Calculated properties

According to r2SCAN meta-GGA, NiB in P6₃/mmc, hexagonal has a bulk modulus of 254 GPa.
According to r2SCAN meta-GGA, Cu₂ZnB₂S₅ in P2₁, monoclinic (treated as non-magnetic) has a density of 3.96 g/cm³ and a cohesive energy of 4.14 eV/atom.
According to r2SCAN meta-GGA, LiSc₃C₄ in Immm, orthorhombic has a shear modulus of 103.4 GPa and a Young's modulus of 248 GPa.
At the r2SCAN meta-GGA level, AlP₃O₉ in P-6c2, hexagonal shows an energy of formation of -2.53 eV per atom.
At the r2SCAN meta-GGA level, TiFeBe₄ in Cmmm, orthorhombic shows a volume of 10.1 Å³ per atom.
At the r2SCAN meta-GGA level, PbMgTi₂O₆ in R-3, rhombohedral (treated as non-magnetic) shows a volume of 13.5 Å³ per atom.
According to r2SCAN+rVV10, Li₂MnZnP₂ in P4/nmm, tetragonal has a net moment of 0.00 μB per atom.
According to DFT (PBEsol), CeNiGe in P63/mmc has a PBEsol gap of the bands other than f, at the valence in the Hubbard-I limit of 0.0 eV.
According to r2SCAN+U, NiSeO₄ in Cmcm, orthorhombic has a density of 4.77 g/cm³ and an energy above competing phases of -93 meV/atom. In experiments on NiSeO4 (Cmcm), the density is 4.808 g/cm³ (NiSO4 type, 298 K, X-ray density, X-ray powder diffraction).
According to r2SCAN+U, Fr₃MnO₄ in P2₁/m, monoclinic has a largest atomic moment of 1.56 μB, a magnetisation of 0.00 T and a lead of parallel spins over the best other order of -1 meV per magnetic atom.
At the DFT (PBE) level, CrCoGe in P-62m, hexagonal shows a largest atomic moment of 2.54 μB, a magnetisation of 0.29 T, a size of the spin polarisation at Fermi level of 19 % and a lead of parallel spins over the best other order of -79.8 meV per magnetic atom.
At the DFT (PBE) level, LaScSiO5 in C2/c shows a density of 4.58 g/cm³, an energy above competing phases of 29 meV/atom and a cohesive energy of 6.85 eV/atom.
At the DFT (PBE) level, Cs₂AgF₄ in Cmce, orthorhombic shows a density of 4.70 g/cm³, an energy above competing phases of -2 meV/atom and a cohesive energy of 3.33 eV/atom.
At the r2SCAN+U level, LiFeO₂ in Pna2₁, orthorhombic shows a theoretical least direct gap of 3.63 eV.
According to HSEsol, Cs₂TlYI₆ in Fm-3m, cubic has an energy of formation of -1.45 eV per atom.
According to r2SCAN meta-GGA, TaGa4 in F-43m has a theoretical band gap of 0.00 eV.
According to HSE06 hybrid DFT, AlWO₄ in C2/m, monoclinic has a theoretical least direct gap of 2.39 eV, a density of 7.73 g/cm³ and an energy above competing phases of -15 meV/atom. Measurements on AlWO4 (C2/m) find a density of 7.69 g/cm³ (single crystal).
At the r2SCAN+U level, LiCoMnO₄ in Imma, orthorhombic (element: Li) shows a mean binding energy of Li in the voids of 2.57 eV per atom, a mean voltage on filling with Li of 2.57 V, a swelling on filling with Li of 8.8 %, a Li atoms taken up per formula unit of 1 and an energy above rivals once filled with Li of 42 meV per atom.
According to r2SCAN+U+rVV10, TlNiCl₃ in P6₃/mmc, hexagonal has a volume of 23.2 Å³ per atom.
According to r2SCAN meta-GGA, Mg₃Ru₂ in P4₁32, cubic has a theoretical band gap of 0.00 eV.
According to r2SCAN meta-GGA, CaCoIr2B2 in Cmmm has a theoretical band gap of 0.00 eV.
According to r2SCAN meta-GGA, Ra₄BaO₅ in P6₃/mmc, hexagonal has a theoretical least direct gap of 2.38 eV.
According to r2SCAN+rVV10, Ge2W5As2Te10 in P3m1 has an energy of formation of -0.05 eV per atom.
At the r2SCAN meta-GGA level, perovskite NdCrO₃ shows an energy of formation of -3.16 eV per atom.
At the r2SCAN meta-GGA level, La2FeSb4 in P-4m2 shows a largest atomic moment of 2.86 μB, a magnetisation of 0.00 T and a size of the spin polarisation at Fermi level of 0.0 %.
At the r2SCAN+rVV10 level, BaMoO₃Br₂ in Cm, monoclinic shows a density of 4.92 g/cm³, an energy above competing phases of 130 meV/atom and a cohesive energy of 4.98 eV/atom.
According to r2SCAN+rVV10, PtSi₂As₂ in P2₁/c, monoclinic has a density of 7.32 g/cm³, a cohesive energy of 4.64 eV/atom and a states at Fermi level of 0.279 per eV per atom.
According to DFT (PBE), Mn₃IrPd₂ in P2/m, monoclinic has a largest atomic moment of 3.55 μB, a magnetisation of 0.00 T, a size of the spin polarisation at Fermi level of 0.0 % and a lead of parallel spins over the best other order of -289 meV per magnetic atom.
According to r2SCAN+U, Cr₈O₂₁ in P-1, triclinic has a theoretical band gap of 1.49 eV.
At the r2SCAN+D4 level, Ge2HS4Cl in P1 shows a theoretical excess of a free layer's least direct gap over its band gap of 0.00 eV, a depth of a free layer's highest filled level below the vacuum's of 6.78 eV, a step in the vacuum level across a free layer of 0.85 eV, a theoretical excess of a free layer's band gap over the crystal's of 0.32 eV and a net moment of a free layer of 0 μB per nm².
At the r2SCAN meta-GGA level, SmThN₂ in R-3m, rhombohedral shows an energy of formation of -1.76 eV per atom.
At the r2SCAN+D4 level, BOF in Pca2₁, orthorhombic shows a theoretical least direct gap of 9.98 eV.